crystal & symmetry & system & method & surface formation energy [J/m^2] \\
\hline
tetragonal HfFeGe(1 0 0) surface & I4/mmm & 7.5 Å thick film & PET-OMat-S (machine-learned potential) & 1.9 \\
Sc2AsS & R-3m & (11-20) surface, 13.1 Å film & DFT-PBEsol & 1.3 \\